DFT results

* ZrRh<sub>6</sub>Ge<sub>4</sub> [P-6m2], neutral zirconium-on-germanium antisite defect (Zr<sub>Ge</sub>) (9-fold site), 33-atom cell: HSE12s density of states within about 0.4 eV of the Fermi energy 0.360 states/eV per atom
* Hf<sub>2</sub>PdAu<sub>3</sub> [P4mm]: HISS computed bandgap energy 0.0 eV
* Sr3Al2Ge2, (010) film, about 7 Å thick, with Ga for the outermost Al: HSE06 hybrid DFT computed bandgap energy 0.0 eV
* CuZn2P2O8 [P-1], Hg substituting for Zn, 1 in 4: HSE06 hybrid DFT computed HOMO-LUMO energy gap ΔE<sub>HL</sub> 3.633 eV, total spin moment m<sub>s</sub> of the cell 2 μ_B, maximum local spin moment 0.779 μ_B
* YTaGe [P4/nmm]: r2SCAN meta-GGA density of states within about 0.4 eV of the Fermi energy 0.696 states/eV per atom
* AgCu<sub>3</sub> [Imma]: DFT (PBEsol) bulk modulus B 151 GPa
* Tl2ReCl2Br4 [C2/m]: optB88-vdW (remark: not the ground state) maximum local spin moment 2.237 μ_B
* Na<sub>2</sub>BiSbTe<sub>4</sub> [P2/m], neutral vacancy on the tellurium sublattice (V<sub>Te</sub>) (next to 2 Bi, 3 Na and 1 Sb), 32-atom cell: HSE06 hybrid DFT computed largest eigenvalue gap in the neighborhood of the Fermi level 0.986 eV, computed HOMO-LUMO energy gap ΔE<sub>HL</sub> 0.986 eV
* SrMn2C2 [I4/mmm], (100) surface, 7.1 Å film: r2SCAN meta-GGA WF 4.1 eV
* Ca3PbGe2O8 [C2]: DFT (PBEsol) computed bandgap energy 3.0 eV
* Sc<sub>4</sub>In<sub>3</sub>N<sub>7</sub> [R3], lutetium-for-scandium substitution (Lu<sub>Sc</sub>) (site 1 of 2), 12.5% Lu: HSE06 hybrid DFT computed largest eigenvalue gap in the neighborhood of the Fermi level 3.012 eV, computed HOMO-LUMO energy gap ΔE<sub>HL</sub> 3.012 eV
* LiCrSe2 [P-3m1]: MS0 computed bandgap energy 1.4 eV
* FePt<sub>5</sub>(110) surface [P4/mmm], 7.7 Å film: r2SCAN meta-GGA total magnetic moment per atom 0.7 μB/atom
* body-centered tetragonal Sn(101) surface [I4/mmm], 12.8 Å film: r2SCAN meta-GGA mean nearest-neighbour (NN) spacing 3.196 Å, film thickness measured between the outermost atomic centers 10.11 Å, closest atom–atom distance 3.175 Å
* chalcopyrite AgAlS<sub>2</sub> [I-42d], ruthenium-for-aluminum substitution (Ru<sub>Al</sub>), 1 in 10: HSE06 hybrid DFT lattice parameter a 5.697 Å, lattice parameter c 10.55 Å, mean dopant-site bond length (CN = 4) 2.285 Å, volume change per atom 0.046 %
* ordered CuSe<sub>0.5</sub>Te<sub>0.5</sub> [I-42d]: DFT (PBEsol) R(589 nm) 78.66 %, RI at 589 nm 0.322, absorption index k at 589 nm 2.069, RI at 193 nm 1.532, absorption index k at 193 nm 1.702
* NaIrS<sub>2</sub>(11-20) surface [P-3m1], 9.1 Å film: HISS computed bandgap energy 1.6 eV
* SnPb<sub>7</sub>S<sub>2</sub>Se<sub>4</sub>Te<sub>2</sub> [I4/mmm]: PET-MAD-S 1.6 (machine-learned potential) heat of formation -0.6 eV atom⁻¹
* VIr<sub>7</sub> [Fm-3m]: DFT-LDA density of states within about 0.4 eV of the Fermi energy 0.810 states/eV per atom
* MgMnIn<sub>4</sub>S<sub>8</sub> [R3m]: PBEsol+DMFT (remark: not the ground state) long-time d-shell moment in the paramagnet (maximum over sites) 4.483 μ_B, instantaneous d-shell moment (maximum over sites) 4.528 μ_B
* Y2RuFeSi2 [P-4m2], Pb substituting for Si, 1 in 8: DFT (PBEsol) density of states within about 0.4 eV of the Fermi energy 0.855 states/eV per atom
* Pb<sub>2</sub>Sn<sub>4</sub>S<sub>3</sub>Se<sub>3</sub> [P-3m1]: BEEF-vdW (remark: doubtful: it includes the strain energy of another functional's geometry) heat of formation -0.5 eV atom⁻¹
* TiTa2Fe3 [P4/mmm], neutral Ti vacancy, 24-atom cell: r2SCAN meta-GGA (remark: doubtful) density of states within about 0.4 eV of the Fermi energy 0.813 states/eV per atom, electron spin polarization in an energy window around E<sub>F</sub> 15.61 %, total spin moment m<sub>s</sub> of the cell 13.56 μ_B, maximum local spin moment 2.095 μ_B
* Ti<sub>3</sub>Ir<sub>2</sub>NiIn<sub>2</sub>Al, (010) thin film, about 13 Å thick (on the ordered crystal's own axes), with Mg for the outermost In: DFT (PBEsol) (remark: doubtful: the average over energy may be far from the value at the Fermi level itself, and can even change the other way) density of states within about 0.2 eV of the Fermi energy 0.863 states/eV per atom